Simulation summary

- HfRuNiSi2 in I-4m2, (100) surface, 7.6 Å film: DFT (r2SCAN) surface energy 2.48 J/m²
- Mo2CoNi2Si4 (molybdenum cobalt nickel silicide) in P-3m1, #164: optB88-vdW density of states within about 0.2 eV of the Fermi level 1.011 states/eV per atom
- wolframite-type GaTaO4 in P2/c, (001) surface, 12.4 Å film: SCAN+rVV10 ionization potential 7.23 eV
- Ca-Ag-In-Ga compound Ca4Ag2InGa in R-3m, #166, (11-20) face, 5.2 Å film: r2SCAN+SOC work function 3.02 eV